AMSET without the carriers' screening of phonons (r²SCAN's bands fitted to HSE06's, with spin-orbit coupling) run on parsonsite (Pb2UO10P2) finished: share of polar phonons in the pure crystal's scattering of electrons at 900 K = 43 %, ratio of the best axis's peak power factor with electrons at 900 K by AMSET to the worst axis's at that doping = 18.6, peak power factor with electrons at 900 K by AMSET along the best axis = 0.0 μW/(cm K²), conductivity with 10¹⁹ electrons per cm³ at 900 K by AMSET = 0.00 S/cm, mobility with 10¹⁹ electrons per cm³ at 900 K by AMSET = 0.0 cm²/(V s)
r2SCAN meta-GGA run on 2H-GaSb, temperature: 900, carriers: electrons, doping: 19 finished: share of polar phonons in the pure crystal's scattering of electrons at 900 K = 59 %, rate at which polar phonons scatter electrons in the pure crystal at 900 K = 11.4 per ps, conductivity with 10¹⁹ electrons per cm³ at 900 K by AMSET = 798 S/cm, electrons' deformation potential = 8.3 eV, electronic permittivity, as AMSET was given it = 14.3
AMSET without the carriers' screening of phonons (r²SCAN's bands fitted to HSE06's, with spin-orbit coupling) run on monoclinic Sn2TeSe (P2_1/m, no. 11), temperature: 900, bands: hse06, carriers: electrons, doping: 19 finished: share of polar phonons in the pure crystal's scattering of electrons at 900 K = 75 %, rate at which polar phonons scatter electrons in the pure crystal at 900 K = 101.6 per ps, Seebeck coefficient with 10¹⁹ electrons per cm³ at 900 K by AMSET = -469 μV/K
AMSET without the carriers' screening of phonons (r²SCAN's bands fitted to HSE06's, with spin-orbit coupling) run on NiAs-type MgTe (P63/mmc) finished: share of polar phonons in the pure crystal's scattering of electrons at 900 K = 99 %, ratio of the best axis's peak power factor with electrons at 900 K by AMSET to the worst axis's at that doping = 1.5, peak power factor with electrons at 900 K by AMSET along the best axis = 13.0 μW/(cm K²), conductivity with 10¹⁹ electrons per cm³ at 900 K by AMSET = 41 S/cm, mobility with 10¹⁹ electrons per cm³ at 900 K by AMSET = 25 cm²/(V s)
AMSET without the carriers' screening of phonons (r²SCAN's bands fitted to HSE06's, with spin-orbit coupling) run on scheelite-type LuVO4 (I41/a) finished: share of polar phonons in the pure crystal's scattering of electrons at 900 K = 100 %, ratio of the best axis's peak power factor with electrons at 900 K by AMSET to the worst axis's at that doping = 4.0, peak power factor with electrons at 900 K by AMSET along the best axis = 3.3 μW/(cm K²), conductivity with 10¹⁹ electrons per cm³ at 900 K by AMSET = 1 S/cm, mobility with 10¹⁹ electrons per cm³ at 900 K by AMSET = 1 cm²/(V s)
AMSET without the carriers' screening of phonons (r²SCAN's bands fitted to HSE06's, with spin-orbit coupling) run on monoclinic SnBeAsP (Cc, no. 9) finished: share of polar phonons in the pure crystal's scattering of electrons at 900 K = 87 %, ratio of the best axis's peak power factor with electrons at 900 K by AMSET to the worst axis's at that doping = 1.5, peak power factor with electrons at 900 K by AMSET along the best axis = 69.8 μW/(cm K²), conductivity with 10¹⁹ electrons per cm³ at 900 K by AMSET = 84 S/cm, mobility with 10¹⁹ electrons per cm³ at 900 K by AMSET = 53 cm²/(V s)
AMSET without the carriers' screening of phonons (r²SCAN's bands fitted to HSE06's, with spin-orbit coupling) run on orthorhombic LaOS (Cmce, no. 64) finished: share of polar phonons in the pure crystal's scattering of electrons at 900 K = 89 %, ratio of the best axis's peak power factor with electrons at 900 K by AMSET to the worst axis's at that doping = 116.8, peak power factor with electrons at 900 K by AMSET along the best axis = 25.4 μW/(cm K²), conductivity with 10¹⁹ electrons per cm³ at 900 K by AMSET = 5 S/cm, mobility with 10¹⁹ electrons per cm³ at 900 K by AMSET = 3 cm²/(V s)
AMSET without the carriers' screening of phonons (r²SCAN's bands fitted to HSE06's, with spin-orbit coupling) run on monoclinic LaIn3S6 (lanthanum indium sulfide) (P2_1/m, no. 11) finished: share of polar phonons in the pure crystal's scattering of electrons at 900 K = 97 %, ratio of the best axis's peak power factor with electrons at 900 K by AMSET to the worst axis's at that doping = 16.5, peak power factor with electrons at 900 K by AMSET along the best axis = 5.4 μW/(cm K²), conductivity with 10¹⁹ electrons per cm³ at 900 K by AMSET = 20 S/cm, mobility with 10¹⁹ electrons per cm³ at 900 K by AMSET = 12 cm²/(V s)
AMSET without the carriers' screening of phonons (r²SCAN's bands fitted to HSE06's, with spin-orbit coupling) run on monoclinic K-In-Al-Sn compound K2InAlSn4 (Cc, no. 9), temperature: 900, bands: hse06, carriers: electrons, doping: 19 finished: share of polar phonons in the pure crystal's scattering of electrons at 900 K = 87 %, rate at which polar phonons scatter electrons in the pure crystal at 900 K = 42.9 per ps, conductivity with 10¹⁹ electrons per cm³ at 900 K by AMSET = 85 S/cm, Seebeck coefficient with 10¹⁹ electrons per cm³ at 900 K by AMSET = -433 μV/K
AMSET without the carriers' screening of phonons (r²SCAN's bands fitted to HSE06's, with spin-orbit coupling) run on tetragonal La2MoO6 (lanthanum molybdenum oxide) (I4_1/acd, no. 142) finished: share of polar phonons in the pure crystal's scattering of electrons at 900 K = 94 %, ratio of the best axis's peak power factor with electrons at 900 K by AMSET to the worst axis's at that doping = 14.8, peak power factor with electrons at 900 K by AMSET along the best axis = 1.4 μW/(cm K²), conductivity with 10¹⁹ electrons per cm³ at 900 K by AMSET = 0.00 S/cm, mobility with 10¹⁹ electrons per cm³ at 900 K by AMSET = 0.0 cm²/(V s)
AMSET without the carriers' screening of phonons (r²SCAN's bands fitted to HSE06's, with spin-orbit coupling) run on Ag2PdO3 (C2/m) finished: share of polar phonons in the pure crystal's scattering of electrons at 900 K = 85 %, ratio of the best axis's peak power factor with electrons at 900 K by AMSET to the worst axis's at that doping = 1.4, peak power factor with electrons at 900 K by AMSET along the best axis = 30.2 μW/(cm K²), conductivity with 10¹⁹ electrons per cm³ at 900 K by AMSET = 25 S/cm, mobility with 10¹⁹ electrons per cm³ at 900 K by AMSET = 15 cm²/(V s)
AMSET without the carriers' screening of phonons (r²SCAN's bands fitted to HSE06's, with spin-orbit coupling) run on tetragonal WYBaRbO6 (P4_2/mmc, no. 131) finished: share of polar phonons in the pure crystal's scattering of electrons at 900 K = 100 %, ratio of the best axis's peak power factor with electrons at 900 K by AMSET to the worst axis's at that doping = 1.1, peak power factor with electrons at 900 K by AMSET along the best axis = 8.8 μW/(cm K²), conductivity with 10¹⁹ electrons per cm³ at 900 K by AMSET = 4 S/cm, mobility with 10¹⁹ electrons per cm³ at 900 K by AMSET = 3 cm²/(V s)
AMSET without the carriers' screening of phonons (r²SCAN's bands fitted to HSE06's, with spin-orbit coupling) run on AgCuB2Se4 (I-4), temperature: 900, bands: hse06, carriers: electrons, doping: 19 finished: share of polar phonons in the pure crystal's scattering of electrons at 900 K = 91 %, rate at which polar phonons scatter electrons in the pure crystal at 900 K = 70.0 per ps, Seebeck coefficient with 10¹⁹ electrons per cm³ at 900 K by AMSET = -399 μV/K
AMSET without the carriers' screening of phonons (r²SCAN's bands fitted to HSE06's, with spin-orbit coupling) run on orthorhombic Au3NbTe4 (gold niobium telluride) (Fmm2, no. 42) finished: share of polar phonons in the pure crystal's scattering of electrons at 900 K = 86 %, ratio of the best axis's peak power factor with electrons at 900 K by AMSET to the worst axis's at that doping = 4.0, peak power factor with electrons at 900 K by AMSET along the best axis = 32.4 μW/(cm K²), conductivity with 10¹⁹ electrons per cm³ at 900 K by AMSET = 45 S/cm, mobility with 10¹⁹ electrons per cm³ at 900 K by AMSET = 28 cm²/(V s)
AMSET without the carriers' screening of phonons (r²SCAN's bands fitted to HSE06's, with spin-orbit coupling) run on monoclinic K-Ga-Al-Sn compound K2GaAlSn4 (P2_1, no. 4), temperature: 900, bands: hse06, carriers: electrons, doping: 19 finished: share of polar phonons in the pure crystal's scattering of electrons at 900 K = 83 %, rate at which polar phonons scatter electrons in the pure crystal at 900 K = 23.1 per ps, Seebeck coefficient with 10¹⁹ electrons per cm³ at 900 K by AMSET = -373 μV/K
AMSET without the carriers' screening of phonons (r²SCAN's bands fitted to HSE06's, with spin-orbit coupling) run on trigonal GeSbTe (P3m1, no. 156), temperature: 900, bands: hse06, carriers: electrons, doping: 19 finished: share of polar phonons in the pure crystal's scattering of electrons at 900 K = 61 %, rate at which polar phonons scatter electrons in the pure crystal at 900 K = 27.4 per ps, conductivity with 10¹⁹ electrons per cm³ at 900 K by AMSET = 1299 S/cm, Seebeck coefficient with 10¹⁹ electrons per cm³ at 900 K by AMSET = -118 μV/K